Computed values

H/Si(110) (H-capped everywhere but the reacting site), band of the antisymmetric Si-H stretch of SiH3 bonded to Si (2 modes per cell) at the reacting site before the step Si2H5* → SiH* + SiH4(g) (at two bonded surface atoms (Si-Si2H5 and Si-H)), 1.3 nm² cell by r2SCAN+rVV10 → ω_harm (intensity-weighted mean) 2219 cm-1, anharmonicity-corrected wavenumber (Morse model) 2142 cm-1, harmonic frequency ω of the deuterated analog (D for H) 1603 cm-1
silicon nitride wet-etch step in which water, aided by HF, cleaves the Si-N bond of the model cluster Si(NHSiH3)2F-NHSiH3 in aqueous solution, 3 further explicit waters, etchant at 1 mol/L, associative path by r2SCAN-D4/SMD//B3LYP-D4 (remark: this method missed its lab check) → G(reactant complex) − G(separated reactants) at 25 °C 20.7 kJ/mol, relative Gibbs energy of TS1 (Si-O formation, 25 °C, separated reactants taken as zero) 48.6 kJ/mol, ΔG of the first intermediate (adduct) vs. separated reactants at 25 °C 35.9 kJ/mol, free energy of the second transition state (2 hydrogen transfers) with respect to the isolated reactants at 25 °C 43.9 kJ/mol, ΔG of the second intermediate vs. separated reactants (adduct, 25 °C) 12.8 kJ/mol, free energy of adduct intermediate IM3 with respect to the isolated reactants at 25 °C 15.0 kJ/mol
thermally driven rhodium ALD on (111)-oriented Rh with (η5-C5H4Et)Rh(1,5-cod) in the first half-cycle and O2 in the second, doses: 10 Pa for 2 s then 100 Pa for 10 s, with 5 s purges, cod: 1,5-cyclooctadiene by a mean-field microkinetic model on rev-vdW-DF2 (worse than guessing on published processes) (remark: this model missed its lab check; depends on steps whose barriers are unknown; the model has no sink for the precursor's carbon, so any that stays limits growth; self-limited growth) → net Rh deposition per ALD cycle at 200 °C 1.4 atoms/nm², net Rh deposition per ALD cycle at 300 °C 1.3 atoms/nm², net Rh deposition per ALD cycle at 400 °C 1.5 atoms/nm²
polar dissociation of an isolated FeBr(CO) molecule to FeBr⁻ and CO⁺ by electron impact by CCSD(T)//ωB97X-D3(BJ) (remark: not checked against measurements) → thermochemical threshold E_th(0 K) 13.91 eV
gaseous MoCpMe⁺, quartet, cation of: (cyclopentadienyl)(methyl)molybdenum by ωB97M-V//ωB97X-D3(BJ) → ΔE_elec (doublet − quartet) 0.28 eV
gaseous IrF3(OH), name: trifluoro(hydroxo)iridium by PBE0-D3(BJ)//ωB97X-D3(BJ) (remark: not checked against measurements; a ground state's spin is unsure) → ionization energy (adiabatic) 11.22 eV
hafnium rhodium boride HfRh3B (space group Pm-3m, cubic), r2SCAN structure by LAK (remark: its Fermi surface is small, so slight doping could change this greatly; it has a gap, or nearly one, in some functional, so may be no metal) → areal ballistic conductance for transport normal to the (001) plane 0.00994 ×10¹⁵ S/m², areal ballistic conductance for transport normal to the (110) plane 0.0102 ×10¹⁵ S/m², areal ballistic conductance for transport normal to the (111) plane 0.0102 ×10¹⁵ S/m²
Cu (space group Fm-3m, cubic), Si impurity on the (100) surface, unreconstructed, with the step along [011], on the vicinal (9 -1 1) surface with terraces 11.4 Å wide, one Si per 7.6 Å of step, with Si as an adatom on the terrace by DFT-PBEsol (remark: converged only to about 0.04 eV) → WF shift vs. the pristine surface 0.11 eV
gas-phase ion-pair formation e⁻ + Rh(CO)(CNMe) → Rh(CO)⁺ + CNMe⁻ (as loosely held pieces) + e⁻, CNMe: methyl isocyanide by B2GP-PLYP-D3(BJ)//ωB97X-D3(BJ) (remark: not checked against measurements) → thermochemical threshold E_th(0 K) 10.07 eV
amorphous InGaZnO4 (a-InGaZnO4), O atom (bonded to 1 In and 2 Ga at 1.85 to 2.19 Å), defect-free, quenched sample 3 by DFT (r2SCAN) (remark: such values missed their lab check; a learned potential made the glass) → electric quadrupole coupling constant C_Q of the O-17 nucleus 4.13 MHz, quadrupolar asymmetry 0.42
reactant complex of the gas-phase reaction Al(CH3CH(CH3)O)(CH3)2 + Si(NH2)(OSiH3)3 → Al(CH3)2(NH2) + Si(OSiH3)3(OCH(CH3)2), singlet; second reactant: a molecular model of an amino group on oxide; surface modeled: silicon oxynitride by PBE0-D3(BJ)//ωB97X-D3(BJ) (remark: not checked against measurements) → enthalpy minus the summed enthalpies of the isolated reactants, all at 298 K -111.4 kJ/mol
amorphous InGaO_x (In/Ga = 1/1), metal with a share of the trapped electrons at an O vacancy holding one H (charge -1; with two electrons trapped on metals) by HSE06 ΔSCF on r2SCAN geometries (remark: not checked against measurements; a learned potential made the glass; some sites may ionize in a larger cell; most sites are probably less stable than at charge +1) → Ga 2p XPS BE shift variability between sites where the probed atom is Ga (1 SD, n = 4) 0.06 eV, In 3d XPS BE shift variability between sites where the probed atom is In (1 SD, n = 13) 0.36 eV